Calculated properties

| Compound | System | Functional | Remark | Result |
|---|---|---|---|---|
| clean (001) face of TiSi2 in the C54 structure | surface Si atom (bonded to Si and 4 Ti, and to Hf of the adsorbate; level with the adsorbate-free surface's top heavy atom; one of 2 alike) beside intact adsorbed HfI4, coverage = 0.64/nm2 | r²SCAN ΔSCF on r²SCAN+rVV10 geometries | its lab check passed, but had no case like this; the thin slab distorts; the surface is metastable, as it has a lower form | Si 2p3/2 binding energy (referenced to the Fermi level, calibrated to one measured line) 98.93 eV; XPS chemical shift of Si 2p3/2 from the substrate component -0.04 eV; initial-state contribution to the Si 2p3/2 core-level shift relative to the substrate peak -0.03 eV; core-hole screening contribution to the Si 2p3/2 BE shift relative to the substrate signal -0.01 eV |
| α-quartz SiO2(0001) with a geminal silanol surface concentration of 9.7 × 10¹⁴ cm⁻² | Si atom (in C3H9Si; bonded to 3 C, and to O of the surface) of the adsorbed product of the step O-H* + SiMe3(NMe2) → O-SiMe3* + HNMe2, coverage = 0.70/nm2 | r²SCAN ΔSCF on r²SCAN+rVV10 geometries | its lab check passed, but had no case like this; the product may have lower forms | silicon 2p3/2 ionisation energy referred to the adsorbate-free surface's vacuum level after calibration against a single measured line 106.56 eV; XPS chemical shift of Si 2p3/2 from the substrate component -2.13 eV; initial-state contribution to the Si 2p3/2 core-level shift relative to the substrate peak -1.95 eV; core-hole screening contribution to the Si 2p3/2 BE shift relative to the substrate signal -0.18 eV |
| bare NiSi(010), in the setting Pnma, whose b is the shortest axis | surface Si atom (bonded to 4 Ni and Si, and to O of the adsorbate; level with the adsorbate-free surface's top heavy atom) beside intact adsorbed WOCl4, coverage 0.89 per nm² | PBEsol ΔSCF on r²SCAN+rVV10 geometries | its lab check passed, but had no case like this; the thin slab distorts; the surface is metastable, as it has a lower form; at best metastable, as a reacted form is lower | Si 2p3/2 binding energy (referenced to the Fermi level, calibrated to one measured line) 100.03 eV; XPS chemical shift of Si 2p3/2 from the substrate component 0.26 eV |
| p(2×2) asymmetric-dimer reconstruction of clean Si(100) | surface Si atom (bonded to 2 Si, and to P of the adsorbate; 0.4 Å below the adsorbate-free surface's top heavy atom) beside reacted PCl3 (split into P (on Si) and 3 × Cl (on Si)), coverage = 0.85/nm2 | PBEsol ΔSCF on r²SCAN+rVV10 geometries | its lab check passed, but had no case like this; other products may be lower | silicon 2p3/2 ionisation energy referred to the adsorbate-free surface's vacuum level after calibration against a single measured line 104.52 eV; XPS chemical shift of Si 2p3/2 from the substrate component 0.18 eV |
| adsorbate-free (111) surface of CoSi2 with Si/Co/Si as its top three atomic layers | surface Si atom (bonded to 3 Co, and to N of the adsorbate; 0.2 Å above the adsorbate-free surface's top heavy atom) beside intact adsorbed SiMe3(NMe2), coverage = 0.91/nm2 | RPBE ΔSCF on r²SCAN+rVV10 geometries | its lab check passed, but had no case like this | Si 2p3/2 binding energy (referenced to the Fermi level, calibrated to one measured line) 99.40 eV; XPS chemical shift of Si 2p3/2 from the substrate component -0.10 eV |
| amorphous Si3N4 with 4.3 NH2 and 4.3 NH per nm² | surface Si atom (bonded to 4 N; 3.6 Å below the adsorbate-free surface's top heavy atom) beside intact adsorbed Hf(NMe2)4, coverage 0.86 per nm² | HSE06 ΔSCF on r²SCAN+rVV10 geometries | its lab check passed, but had no case like this; one small patch, and a learned potential made the glass; the surface is metastable, as it has a lower form; a bond of the surface opens | silicon 2p3/2 ionisation energy referred to the adsorbate-free surface's vacuum level after calibration against a single measured line 105.40 eV; XPS chemical shift of Si 2p3/2 from the substrate component 0.13 eV |
| bare Ru(0001) | Si atom (in SiH; bonded to H, and to 3 Ru of the surface; one of 2 alike) of reacted Si2H6 (split into H2Si2 (on Ru) and 4 × H (on Ru)), coverage 0.99 per nm² | PBEsol ΔSCF on r²SCAN+rVV10 geometries | its lab check passed, but had no case like this; other products may be lower | Si 2p3/2 binding energy (referenced to the Fermi level, calibrated to one measured line) 99.49 eV |
| p(2×1)-O/Mo(110) (0.5 ML, threefold hollow) | Si atom (bonded to 3 H and N) of intact adsorbed SiH3(NiPr2), coverage = 0.89/nm2 | PBEsol ΔSCF on r²SCAN+rVV10 geometries | its lab check passed, but had no case like this; at best metastable, as a reacted form is lower | Si 2p3/2 binding energy (referenced to the Fermi level, calibrated to one measured line) 100.60 eV |
| bare (111)-oriented iridium surface | Si atom (in C2H6Si; bonded to 2 C, and to 2 Ir of the surface) of the adsorbed product of the step SiMe3* → SiMe2* + Me* (earlier: SiMe3(NMe2) dissociates at its bond to NMe2), coverage = 0.98/nm2 | RPBE ΔSCF on r²SCAN+rVV10 geometries | its lab check passed, but had no case like this; the product may have lower forms | Si 2p3/2 binding energy (referenced to the Fermi level, calibrated to one measured line) 99.22 eV |
| bare Si0.5Ge0.5(100), with buckled dimers (p(2×2)) | surface Si atom (bonded to 2 Si and Ge; 0.9 Å below the surface's top heavy atom) | HSE06 ΔSCF on r²SCAN+rVV10 geometries | one random arrangement of the alloy; less sure, as electrons probably drifted into a level that the hole pulls down | vacuum-referenced Si 2p3/2 core-level binding energy calibrated against one experimental peak 104.46 eV; XPS chemical shift of Si 2p3/2 from the substrate component 0.23 eV |
| bare (111)-oriented copper surface | Si atom (in H2ISi; bonded to 2 H and I, and to 3 Cu of the surface) of reacted SiH2I2 (split into H2ISi (on Cu) and I (on Cu)), coverage = 1.14/nm2 | PBEsol ΔSCF on r²SCAN+rVV10 geometries | its lab check passed, but had no case like this; other products may be lower | Si 2p3/2 binding energy (referenced to the Fermi level, calibrated to one measured line) 99.98 eV |